rhombohedral As4Rh4SeTe3 [R3, #146] by hybrid DFT (HSE06) -> theoretical band gap 0.92 eV
GaSCl [R3m], on the lattice of AlSCl by HSE06+BSE -> EB of the lowest-lying direct exciton 0.475 eV, E_opt (first bright exciton) 3.533 eV, BSE refractive index at 589 nm 2.248